First-principles data

## Mg2Pt9Sb [P4/mmm], neutral magnesium vacancy, 24-atom supercell, referenced to the pure elements
optB86b-vdW results
remark: doubtful: it includes the strain energy of another functional's geometry
formation energy: 3.47 eV

## Zn2SnSe4 [P-42m], neutral tin vacancy, 28-atom supercell, referenced to the pure elements
r2SCAN results
formation energy: 2.88 eV

## Sn3Ge3Si [P1], neutral germanium-on-tin antisite (site 1 of 6), 42-atom supercell, referenced to the pure elements
N12 results
remark: doubtful: it includes the strain energy of another functional's geometry
formation energy: -0.06 eV

## ordered Ta0.25Nb0.75Al3 [P2/m], neutral aluminum vacancy (site 2 of 6), 32-atom supercell, referenced to the pure elements
MACE-MPA-0 (machine-learned potential) results
formation energy: 2.16 eV